Simulation summary

## orthorhombic Mn₃B₄ (Immm)
HSE results
DOS within ~0.2 eV of E_F: 0.194 states/eV per atom
near-E_F spin polarization: -5.04 %
maximum local spin moment: 3.013 μ_B
lab value: ordered moment = 0.44 μB (orthorhombic, for Mn, 4.2 K, Mn II site)

## (100) tetragonal LaPdAuSn₂ surface (P4/nmm), 4.6-Å-thick slab
r2SCAN+SOC results
DOS within ~0.2 eV of E_F: 0.701 states/eV per atom

## (110) tetragonal Ta₄Rh surface (I4/m), 5.0-Å-thick slab
r2SCAN+D3(BJ)-ATM results
DOS within ~0.2 eV of E_F: 1.435 states/eV per atom

## (001) orthorhombic MnNiGe surface (Pnma), 3.5-Å-thick slab
HSE results
DOS within ~0.2 eV of E_F: 0.286 states/eV per atom
near-E_F spin polarization: -30.55 %
maximum local spin moment: 4.270 μ_B

## tetragonal MgTi (P4/nmm)
LDA results
DOS within ~0.2 eV of E_F: 0.585 states/eV per atom
mean Fermi velocity ⟨v_F⟩: 3.053 10⁵ m/s

## TiNiSb (F-43m)
r²SCAN results
DOS within ~0.2 eV of E_F: 1.011 states/eV per atom
mean Fermi velocity ⟨v_F⟩: 2.600 10⁵ m/s

## (110) orthorhombic La₂Rh₂Ga surface (Cmce), 7.6-Å-thick slab
GGA-PBEsol results
DOS within ~0.2 eV of E_F: 0.879 states/eV per atom

## monoclinic Mg₂PdAu₆ (C2/m)
LDA results
DOS within ~0.2 eV of E_F: 0.286 states/eV per atom

## (10-10) NiAs-type AlP surface, 15.5-Å-thick slab
r2SCAN+rVV10 results
DOS within ~0.2 eV of E_F: 0.175 states/eV per atom

## (101) tetragonal NbAu₄ surface (I4/mmm), 5.7-Å-thick slab
SOGGA results
DOS within ~0.2 eV of E_F: 0.509 states/eV per atom

## (101) tetragonal IrNiSn₄ surface (P4/mmm), 10.9-Å-thick slab
r2SCAN+rVV10 results
DOS within ~0.2 eV of E_F: 0.283 states/eV per atom

## (010) monoclinic Sc₄BBrCl₄ surface (C2/m), 7.1-Å-thick slab
vdW-DF3-opt2 results
DOS within ~0.2 eV of E_F: 0.647 states/eV per atom

## (110) tetragonal Ta₂Ru₃ surface (I4/mmm), 6.7-Å-thick slab
LDA results
DOS within ~0.2 eV of E_F: 1.221 states/eV per atom

## Ba2IrNiZn6 (R-3m), (11-20) surface, 6.6 Å film
HSE results
DOS within ~0.2 eV of E_F: 0.441 states/eV per atom

## (100) tetragonal MgAuZn₂ surface (I4/mmm), 6.0-Å-thick slab
HISS+SOC results
remark: doubtful
DOS within ~0.2 eV of E_F: 0.333 states/eV per atom

## trigonal WCoNi₂Si₅ (P3m1)
EV93 results
DOS within ~0.2 eV of E_F: 0.274 states/eV per atom

## rhombohedral Hf₂Te₃ (R-3)
MS-PBEl results
DOS within ~0.2 eV of E_F: 0.423 states/eV per atom

## CeAgPb (P63mc)
HSE results
DOS within ~0.2 eV of E_F: 0.108 states/eV per atom
near-E_F spin polarization: 46.21 %
maximum local spin moment: 1.007 μ_B

## schreibersite (Fe₂NiP), (110) slab, 12.5-Å-thick slab
LDA results
DOS within ~0.2 eV of E_F: 0.866 states/eV per atom
near-E_F spin polarization: -38.04 %
maximum local spin moment: 2.532 μ_B

## (010) monoclinic Ba₄TeI₄ surface (C2/m), 9.7-Å-thick slab
BEEF-vdW results
DOS within ~0.2 eV of E_F: 0.760 states/eV per atom

## (10-10) hexagonal TiTaAl surface (P6₃/mmc), 11.8-Å-thick slab
SCAN+rVV10 results
DOS within ~0.2 eV of E_F: 0.694 states/eV per atom

## (101) tetragonal Nb₂Co₂In surface (P4/mbm), 7.0-Å-thick slab
HSE results
DOS within ~0.2 eV of E_F: 0.434 states/eV per atom

## (11-20) hexagonal MoRuGe surface (P-6m2), 10.5-Å-thick slab
r²SCAN results
DOS within ~0.2 eV of E_F: 0.686 states/eV per atom

## (100) tetragonal CaRhPtGa₂ surface (P4/nmm), 4.2-Å-thick slab
r2SCAN+rVV10 results
remark: doubtful
DOS within ~0.2 eV of E_F: 0.575 states/eV per atom

## hexagonal Ca₃NiAl₃Si₂ (P-62m)
r2SCAN+rVV10 results
remark: doubtful
DOS within ~0.2 eV of E_F: 0.430 states/eV per atom

## (110) cubic Ra₂SrPtO₆ surface (Fm-3m), 12.1-Å-thick slab
mBEEF results
DOS within ~0.2 eV of E_F: 1.030 states/eV per atom

## (010) triclinic LaPd₈In₂ surface (P-1), 6.2-Å-thick slab
r²SCAN results
remark: doubtful
DOS within ~0.2 eV of E_F: 0.334 states/eV per atom

## Ba4Zn2In (R-3m), (10-11) surface, 14.6 Å film
r2SCAN+SOC results
DOS within ~0.2 eV of E_F: 0.916 states/eV per atom

## monoclinic MnCoPt₂Ni₂ (P2/m)
GGA-PBEsol results
DOS within ~0.2 eV of E_F: 1.215 states/eV per atom
near-E_F spin polarization: -1.42 %
maximum local spin moment: 3.205 μ_B

## RuRh2Ga3 (P4/mmm), (110) surface, 8.5 Å film
HISS results
DOS within ~0.2 eV of E_F: 0.280 states/eV per atom

## (100) tetragonal YRhAu₂ surface (I4/mmm), 6.0-Å-thick slab
GGA-PBEsol results
DOS within ~0.2 eV of E_F: 0.748 states/eV per atom

## (001) cubic Nb₄InTe₄Se₄ surface (F-43m), 11.0-Å-thick slab
r²SCAN results
DOS within ~0.2 eV of E_F: 0.419 states/eV per atom